Computed values

- tetragonal Nb2FePd (110) (P4/mmm, no. 123), slab thickness = 4.0 Å: DFT (PBEsol) workfunction 4.32 eV
- tetragonal Nb5Se2 (I4/mmm, no. 139), freestanding sheet, layer count 2: DFT (r2SCAN) workfunction 4.10 eV
- cubic TiTaNbIr (110) (F-43m, no. 216), slab thickness = 13.4 Å: hybrid DFT (HSE06) workfunction 4.44 eV
- tetragonal YB2C2 (101) (I4/mcm, no. 140), slab thickness = 8.5 Å: DFT (r2SCAN) workfunction 3.14 eV
- Y2CuGa (Fm-3m), (110) surface, 4.9 Å film: r2SCAN+SOC (remark: doubtful) workfunction 3.48 eV
- Mg5Ni (P4/mmm), (110) surface, 6.6 Å film: DFT (r2SCAN) workfunction 3.74 eV
- hexagonal MoRu2 (0001) (P6_3/mmc, no. 194), slab thickness = 6.5 Å: DFT (r2SCAN) workfunction 4.50 eV
- Bi4Sb2S2Te7, Cd_Bi center (site 2 of 4) in a sheet, 25% Cd substitution: DFT (r2SCAN) (remark: doubtful) workfunction 5.65 eV
- HfTiV2N4 (R3m), (11-20) surface, 4.5 Å film: r2SCAN+SOC workfunction 3.41 eV
- AgSn5Sb4 (I4/mmm), (100) surface, 12.0 Å film: HISS (remark: doubtful) workfunction 4.66 eV
- Sc4Ru3Si, (110)-oriented film, thickness ≈ 9 Å, indices referred to the ordered cell, Ir substituted for the outermost Ru: hybrid DFT (HSE06) workfunction 4.16 eV
- monoclinic Y6AuAg5 (001) (P2/m, no. 10), slab thickness = 22.8 Å: DFT (PBEsol) workfunction 3.40 eV
- trigonal Au4In3Sb3 (11-20) (P3m1, no. 156), slab thickness = 9.1 Å: DFT (r2SCAN) workfunction 4.39 eV
- orthorhombic MnFe2Ni3 (010) (Amm2, no. 38), slab thickness = 5.2 Å: DFT (PBEsol) workfunction 4.64 eV
- tetragonal TiTaMoAl (110) (P4mm, no. 99), slab thickness = 9.2 Å: r2SCAN+SOC workfunction 4.85 eV
- cubic EuPd3 (111) (Pm-3m, no. 221), slab thickness = 7.1 Å: DFT (PBEsol) workfunction 3.86 eV
- HfZr2Ag, (110)-oriented film, ~9 Å thick, outermost Zr replaced by Sc: hybrid DFT (HSE06) workfunction 3.19 eV
- bct Sn (001) (I4/mmm, no. 139), slab thickness = 16.9 Å: optB86b-vdW workfunction 4.21 eV [expt.: Sn (β (white), I41/amd): work function = 4.42 eV (photoelectric)]
- rhombohedral YNi2CuGa4 (11-20) (R-3m, no. 166), slab thickness = 6.1 Å: hybrid DFT (HSE06) workfunction 4.35 eV
- orthorhombic VCoNi2Si5 (010) (Imm2, no. 44), slab thickness = 5.7 Å: DFT (PBEsol) workfunction 4.83 eV
- monoclinic Ca2Mg3Au2Ga (010) (Cm, no. 8), slab thickness = 8.7 Å: hybrid DFT (HSE06) workfunction 3.34 eV
- Ir5Rh4 (Immm), (010) surface, 8.1 Å film: r2SCAN+SOC workfunction 4.74 eV
- trigonal LiTl2TiCl6 (10-10) (P-3m1, no. 164), slab thickness = 17.8 Å: DFT (LDA) workfunction 4.25 eV
- kotulskite (PdTe), (11-20) surface, slab thickness = 6.2 Å: DFT (r2SCAN) workfunction 4.75 eV